First-principles data

Compound  Symmetry  Functional  Modulus of rigidity (G) [GPa]  Young's modulus (Y) [GPa]
CoPd2Pt2  R-3m  DFT (r2SCAN)  84  223